| Compound | Symmetry | Method | Lowest Γ-point phonon frequency excluding acoustic modes (imaginary reported as negative) [1/cm] |
|---|---|---|---|
| In7AlN6Sb2 | Pm, #6 | PET-OMat-S (machine-learned potential) | 34.02 |